Calculated properties

Within r²SCAN, Ta<sub>4</sub>GaGeC<sub>2</sub> (space group P-6m2, #187) is found to have a stiffness matrix element C<sub>11</sub> of 309 GPa, a stiffness matrix element C<sub>12</sub> of 138 GPa, a stiffness matrix element C<sub>13</sub> of 185 GPa, a stiffness matrix element C<sub>33</sub> of 301 GPa and a stiffness matrix element C<sub>44</sub> of 174 GPa.